DFT results

Rb<sub>4</sub>PuF<sub>10</sub> in C2/m, no. 12
functional: r²SCAN+U
mean Bader charge (Rb): 0.92 e
mean Bader charge (Pu): 2.98 e
mean Bader charge (F): -0.67 e

CaIrAl<sub>5</sub> in P4/mmm, no. 123
functional: r2SCAN meta-GGA
mean Bader charge (Ca): 1.17 e
mean Bader charge (Ir): -5.10 e
mean Bader charge (Al): 0.79 e

ScMn<sub>2</sub>Al<sub>10</sub> in Cmcm, no. 63
functional: r2SCAN meta-GGA
mean Bader charge (Sc): 1.51 e
mean Bader charge (Mn): -2.57 e
mean Bader charge (Al): 0.36 e

Sc<sub>4</sub>CoRh<sub>2</sub> in R-3m, no. 166
functional: r2SCAN meta-GGA
mean Bader charge (Sc): 1.45 e
mean Bader charge (Co): -1.08 e
mean Bader charge (Rh): -2.36 e

Ca2Au8Zn3Ga in C222
functional: r2SCAN meta-GGA
mean Bader charge (Ca): 1.46 e
mean Bader charge (Au): -0.63 e
mean Bader charge (Zn): 0.52 e
mean Bader charge (Ga): 0.53 e

Mn<sub>7</sub>ZnN<sub>2</sub> in P4/mmm, no. 123
functional: r2SCAN meta-GGA
mean Bader charge (Mn): 0.54 e
mean Bader charge (Zn): -0.49 e
mean Bader charge (N): -1.66 e

Mg<sub>14</sub>ZrGa in Amm2, no. 38
functional: r2SCAN meta-GGA
mean Bader charge (Mg): 0.52 e
mean Bader charge (Zr): -3.94 e
mean Bader charge (Ga): -2.41 e

Zr<sub>13</sub>Zn<sub>2</sub> in P-1, no. 2
functional: r2SCAN meta-GGA
mean Bader charge (Zr): 0.20 e
mean Bader charge (Zn): -1.32 e

Zr<sub>5</sub>In<sub>2</sub>C<sub>3</sub> in R-3m, no. 166
functional: r2SCAN meta-GGA
mean Bader charge (Zr): 1.69 e
mean Bader charge (In): -0.96 e
mean Bader charge (C): -2.17 e

Ti<sub>3</sub>TaC<sub>2</sub> in R-3m, no. 166
functional: r2SCAN meta-GGA
mean Bader charge (Ti): 1.26 e
mean Bader charge (Ta): 0.56 e
mean Bader charge (C): -2.16 e

ZrV<sub>2</sub>Ga<sub>2</sub> in I4/mmm, no. 139
functional: r2SCAN meta-GGA
mean Bader charge (Zr): 1.47 e
mean Bader charge (V): 0.50 e
mean Bader charge (Ga): -1.23 e

Sc6C2Se3S in C2/m
functional: r2SCAN meta-GGA
mean Bader charge (Sc): 1.70 e
mean Bader charge (C): -2.27 e
mean Bader charge (Se): -1.37 e
mean Bader charge (S): -1.54 e

V<sub>3</sub>AsTe<sub>3</sub> in P6<sub>3</sub>/m, no. 176
functional: r2SCAN meta-GGA
mean Bader charge (V): 1.13 e
mean Bader charge (As): -1.19 e
mean Bader charge (Te): -0.74 e

Ba<sub>5</sub>Co<sub>5</sub>O<sub>13</sub>Cl in C2/m, no. 12
functional: r²SCAN+U
mean Bader charge (Ba): 1.60 e
mean Bader charge (Co): 1.58 e
mean Bader charge (Cl): -0.80 e
mean Bader charge (O): -1.16 e

Mn<sub>6</sub>Ga<sub>2</sub>C in P4/mmm, no. 123
functional: r2SCAN meta-GGA
mean Bader charge (Mn): 0.44 e
mean Bader charge (Ga): -0.50 e
mean Bader charge (C): -1.64 e

MgMn<sub>3</sub>C in P4mm, no. 99
functional: r2SCAN meta-GGA
mean Bader charge (Mg): 1.50 e
mean Bader charge (Mn): 0.11 e
mean Bader charge (C): -1.83 e

Cu<sub>6</sub>AuGe<sub>2</sub> in Immm, no. 71
functional: r2SCAN meta-GGA
mean Bader charge (Cu): 0.10 e
mean Bader charge (Au): -0.45 e
mean Bader charge (Ge): -0.06 e

In<sub>6</sub>Sn in R-3, no. 148
functional: r2SCAN meta-GGA
mean Bader charge (In): 0.02 e
mean Bader charge (Sn): -0.10 e

YScCu<sub>2</sub>Ga<sub>2</sub> in P-3m1, no. 164
functional: r2SCAN meta-GGA
mean Bader charge (Y): 1.72 e
mean Bader charge (Sc): 1.54 e
mean Bader charge (Cu): -0.85 e
mean Bader charge (Ga): -0.78 e

RaCeCl<sub>4</sub> in C2/c, no. 15
functional: r²SCAN+U
mean Bader charge (Ra): 1.67 e
mean Bader charge (Ce): 1.55 e
mean Bader charge (Cl): -0.80 e

ScZr<sub>3</sub> in P6<sub>3</sub>/mmc, no. 194
functional: r2SCAN meta-GGA
mean Bader charge (Sc): 1.18 e
mean Bader charge (Zr): -0.39 e

ScRh6Ir in Fm-3m
functional: r2SCAN meta-GGA
mean Bader charge (Sc): 1.60 e
mean Bader charge (Rh): -0.23 e
mean Bader charge (Ir): -0.24 e

Hf<sub>4</sub>ZnGa<sub>11</sub> in P4mm, no. 99
functional: r2SCAN meta-GGA
mean Bader charge (Hf): 1.30 e
mean Bader charge (Zn): -0.33 e
mean Bader charge (Ga): -0.44 e

Fr<sub>3</sub>(HSeO<sub>4</sub>)(SeO<sub>4</sub>) in Cm, no. 8
functional: r2SCAN meta-GGA
mean Bader charge (Fr): 0.92 e
mean Bader charge (H): 0.64 e
mean Bader charge (Se): 2.92 e
mean Bader charge (O): -1.16 e

Sr2Tc2Ge2N in C2/m
functional: r2SCAN meta-GGA
mean Bader charge (Sr): 1.39 e
mean Bader charge (Tc): 0.10 e
mean Bader charge (Ge): -0.80 e
mean Bader charge (N): -1.36 e

chalcopyrite copper gallium selenide
functional: r2SCAN meta-GGA
mean Bader charge (Cu): 0.42 e
mean Bader charge (Ga): 1.06 e
mean Bader charge (Se): -0.74 e

Ti<sub>6</sub>ZnAl<sub>5</sub> in Cmmm, no. 65
functional: r2SCAN meta-GGA
mean Bader charge (Ti): 0.81 e
mean Bader charge (Zn): -1.21 e
mean Bader charge (Al): -0.73 e

Hg<sub>3</sub>HfSe<sub>2</sub>Cl<sub>6</sub> in P-3m1, no. 164
functional: r²SCAN+rVV10
mean Bader charge (Hg): 0.59 e
mean Bader charge (Hf): 2.50 e
mean Bader charge (Se): -0.15 e
mean Bader charge (Cl): -0.66 e

TlCuSbTe<sub>3</sub> in P2<sub>1</sub>/m, no. 11
functional: r²SCAN+rVV10
mean Bader charge (Tl): 0.46 e
mean Bader charge (Cu): 0.19 e
mean Bader charge (Sb): 0.65 e
mean Bader charge (Te): -0.43 e

CsNpBr4 in Cmcm
functional: r²SCAN+U
mean Bader charge (Cs): 0.88 e
mean Bader charge (Np): 2.00 e
mean Bader charge (Br): -0.72 e

PbBeF4 in I41/amd
functional: r2SCAN meta-GGA
mean Bader charge (Pb): 1.67 e
mean Bader charge (Be): 1.78 e
mean Bader charge (F): -0.86 e

Mg<sub>6</sub>ZnBi in Amm2, no. 38
functional: r2SCAN meta-GGA
mean Bader charge (Zn): -1.92 e
mean Bader charge (Bi): -2.37 e